Computed values

DFT (r2SCAN) run on interstitial oxygen near the interface between amorphous SiO2 and the underlying amorphous InGaZnO4, 3.7 Å inside a-InGaZnO4 from interface 1, coordinated by 1 O (q = +2) or by 2 Ga and 1 In (q = -2) (remark: one site in one model; a metastable level in HSE06; the glass itself may hold the carrier; includes a wider rearrangement of the stack; not converged with the cell's size; its depth differs with its charge; the same calculation in HSE06 missed its lab check) finished: (-1/-2) charge transition level above the a-InGaZnO4 VBM = 0.87 eV